Computed values

compound; symmetry; system; method; remark; result
dreyerite (BVO); -; Si incorporated on the Bi sublattice, 1 out of 6; HSE06 hybrid DFT; -; "calculated gap between filled and empty levels 2.551 eV; net spin moment of the cell 1 μB; largest spin moment on one atom 0.950 μB"
delta′-SrSiO3; P21/c; Se substituting for O (site 3 of 6), 1 in 24; HSE06 hybrid DFT; -; "calculated widest gap near the Fermi level 5.393 eV; calculated gap between filled and empty levels 5.393 eV"
MgPtAs; F-43m; (110) surface, 12.8 Å film; r2SCAN meta-GGA; -; work function 4.2 eV
MgTiCu4; P4/mmm; -; PBEsol+DMFT; -; "largest lasting moment of a d shell in the paramagnet 0.411 μB; largest instantaneous moment of a d shell 1.695 μB"
K2AgVCl6; P-3m1; neutral Ag-on-K antisite defect, pure-element reservoirs, 30-atom supercell; GGA-PBEsol; -; formation energy 3.6 eV
BaLa2Co; R-3m; (11-20) surface plane, 8.1-Å-thick slab; r2SCAN meta-GGA; -; surface energy 0.7 J/m2
LaCuIn2; Cmcm; (110) surface plane, 8.3-Å-thick slab; r2SCAN meta-GGA; -; density of states within about 0.2 eV of the Fermi level 0.739 states/eV per atom
Cu2BiO4; C2/c; -; PBEsol+DMFT; -; "largest lasting moment of a d shell in the paramagnet 0.329 μB; largest instantaneous moment of a d shell 0.866 μB"
CaRhAl5; P4/mmm; Pb incorporated on the Al sublattice (12-fold site), 1 out of 20; rev-vdW-DF2; -; density of states within about 0.4 eV of the Fermi level 0.324 states/eV per atom
Zr3Ti3GeSi2; P31m; -; GGA-PBEsol; -; density of states within about 0.4 eV of the Fermi level 0.777 states/eV per atom
Ni3Si; Pm-3m; Mg substituting for Si, 1 in 8; AM05; doubtful: it includes the strain energy of another functional's geometry; substitution energy 2.2 eV
In3Se4; -; Pb substituting for In (6-fold site) in a sheet, 1 in 12; PET-MAD-S 1.6 (machine-learned potential); -; substitution energy 0.0 eV
Y4Ag; I4/m; -; r2SCAN meta-GGA; -; density of states within about 0.4 eV of the Fermi level 1.249 states/eV per atom
CaNiSb2; P4/nmm; (100) surface plane, 10.8-Å-thick slab; r²SCAN+rVV10; -; work function 4.2 eV
Mo2Ru3Ni; P-6m2; W substituting for Mo, 25% W; HSE06 hybrid DFT; -; "density of states within about 0.4 eV of the Fermi level 0.643 states/eV per atom; spin polarisation near the Fermi level -4.40 %"
Sr2Ag4ZnSn3; C222; Ba incorporated on the Sr sublattice, 1 out of 6; rev-vdW-DF2; -; density of states within about 0.4 eV of the Fermi level 0.443 states/eV per atom
Pd4Ag5; C2/m; Cu substituting for Pd (next to 8 Ag and 4 Pd), 1 in 16; r2SCAN meta-GGA; -; density of states within about 0.4 eV of the Fermi level 0.348 states/eV per atom
InGa3N4; I-42m; (100) surface, 9.3 Å film; r²SCAN+rVV10; -; ionization energy 4.5 eV
In2GaN3; P-4m2; neutral In monovacancy (site 2 of 3), 48-site supercell; DFT-LDA; -; "net spin moment of the cell 2.933 μB; largest spin moment on one atom 0.817 μB"
CsHg2GaSe4; -; (001) slab, with a thickness of about 9 Å, orientation given in the ordered crystal's own axes; GGA-PBEsol; -; ionization energy 5.6 eV
Ca2SnGeTe4; P2/m; neutral Ca monovacancy (site 2 of 2), 32-site supercell; HSE06 hybrid DFT; -; calculated widest gap near the Fermi level 1.379 eV
RbLiZnO2; I-4m2; (100) surface plane, 3.5-Å-thick slab; GGA-PBEsol; -; surface energy 0.5 J/m2
Zr2Ti2N3; C2/m; (001) surface, 5.1 Å film; HSE06 hybrid DFT; -; work function 3.8 eV
FePt4; I4/m; -; r2SCAN meta-GGA; -; bulk modulus 246 GPa